Simulation summary

MoO(C$_{2}$H$_{4}$)Cl$_{3}$* → MoOCl$_{3}$* + C$_{2}$H$_{4}$* on Mo(110); rev-vdW-DF2 (remark: this method missed its lab check; only an estimate, as no saddle converged); forward activation barrier from the adsorbed reactant 1.19 eV
CCHC(C)CO* → CCHCC* + CO* on Ru(10$\bar{1}$1); optB88-vdW//rev-vdW-DF2 (remark: the same calculation in rev-vdW-DF2 missed its lab check); forward activation barrier from the adsorbed reactant 0.51 eV